First-principles data

PET-MAD-S 1.6 (machine-learned potential) gives GaZnAg2Pd4 in No. 123 a polycrystalline shear modulus in the Voigt-Reuss-Hill approximation of 45.02 GPa, a Hill Young's modulus E_H of 120.3 GPa, a stiffness matrix element C11 of 174.6 GPa, a stiffness matrix element C12 of 81.78 GPa, a stiffness matrix element C13 of 109.0 GPa and a stiffness matrix element C33 of 150.8 GPa. r²SCAN gives pyrite palladium diselenide a polycrystalline shear modulus in the Voigt-Reuss-Hill approximation of 15.81 GPa, a Hill Young's modulus E_H of 44.85 GPa, a stiffness matrix element C11 of 100.5 GPa, a stiffness matrix element C12 of 87.45 GPa, a stiffness matrix element C44 of 28.21 GPa and a Poisson's ratio (Voigt–Reuss–Hill average) of 0.419. PET-OMAD-S (machine-learned potential) gives AlAg8 in No. 139 a polycrystalline shear modulus in the Voigt-Reuss-Hill approximation of 38.40 GPa, a Hill Young's modulus E_H of 103.6 GPa, a stiffness matrix element C11 of 174.4 GPa, a stiffness matrix element C12 of 71.29 GPa, a stiffness matrix element C13 of 96.93 GPa and a stiffness matrix element C33 of 146.3 GPa. EAM (force field) gives MoWPt4 in C2/m a polycrystalline shear modulus in the Voigt-Reuss-Hill approximation of 22.40 GPa, a Hill Young's modulus E_H of 64.82 GPa, a Poisson's ratio (Voigt–Reuss–Hill average) of 0.447, a polycrystalline P-wave velocity of 3.530 km s⁻¹, a polycrystalline shear wave velocity of 1.097 km s⁻¹ and a Debye temperature from elastic constants of 148.4 K. PET-OMat-S (machine-learned potential) gives Bi2Al3AgSe2 in No. 115 a polycrystalline shear modulus in the Voigt-Reuss-Hill approximation of 18.83 GPa, a Hill Young's modulus E_H of 49.32 GPa, a stiffness matrix element C11 of 77.29 GPa, a stiffness matrix element C12 of 20.73 GPa, a stiffness matrix element C13 of 34.31 GPa and a stiffness matrix element C33 of 55.55 GPa. PET-OMat-S (machine-learned potential) gives Tl2Ga2S3Te in Pm (remark: doubtful: it relaxed to a cell whose proportions differ from the given one's by over 8%) a polycrystalline shear modulus in the Voigt-Reuss-Hill approximation of 11.27 GPa, a Hill Young's modulus E_H of 28.36 GPa, a Poisson's ratio (Voigt–Reuss–Hill average) of 0.258, a polycrystalline P-wave velocity of 2.450 km s⁻¹, a polycrystalline shear wave velocity of 1.398 km s⁻¹ and a Debye temperature from elastic constants of 152.7 K. MACE-MPA-0 (machine-learned potential) predicts that PdCsBr3 in No. 194 has a polycrystalline shear modulus in the Voigt-Reuss-Hill approximation of 4.11 GPa, a Hill Young's modulus E_H of 11.14 GPa, a stiffness matrix element C11 of 19.86 GPa, a stiffness matrix element C12 of 7.63 GPa, a stiffness matrix element C13 of 6.80 GPa and a stiffness matrix element C33 of 34.63 GPa. SevenNet-0 (machine-learned potential) gives CdAu3Mn in No. 11 a polycrystalline shear modulus in the Voigt-Reuss-Hill approximation of 9.72 GPa, a Hill Young's modulus E_H of 28.26 GPa, a Poisson's ratio (Voigt–Reuss–Hill average) of 0.454, a polycrystalline P-wave velocity of 2.876 km s⁻¹, a polycrystalline shear wave velocity of 0.836 km s⁻¹ and a Debye temperature from elastic constants of 108.1 K.